Computed values

* GaN (gallium nitride), B dopant on a Ga site complexed with a native N interstitial, charge +1, spin 1, about Cs symmetry, nucleus: N with 4 Ga at 1.89 to 1.94 Å, 2.77 Å from the atom with the most spin: HSE isotropic ¹⁴N hyperfine coupling a 4.40 MHz, axial ¹⁴N hyperfine coupling b (A∥ = a + 2b) 1.16 MHz, quadrupole coupling eQVzz/h of ¹⁴N 0.48 MHz, field-gradient asymmetry η 0.00, net spin on the atom (in its Voronoi cell) 0.042 electrons, net s spin on the atom (in its PAW sphere) 0.003 electrons
* beta-silicon nitride, P dopant on a Si site complexed with the O interstitial, charge 0, spin 1/2, about Cs symmetry, nucleus: N with 2 Si at 1.72 Å, with the most spin: HSE isotropic ¹⁴N hyperfine coupling a 23.8 MHz, axial ¹⁴N hyperfine coupling b (A∥ = a + 2b) 37.4 MHz, quadrupole coupling eQVzz/h of ¹⁴N 5.25 MHz, field-gradient asymmetry η 0.67, net spin on the atom (in its Voronoi cell) 0.788 electrons, net s spin on the atom (in its PAW sphere) 0.018 electrons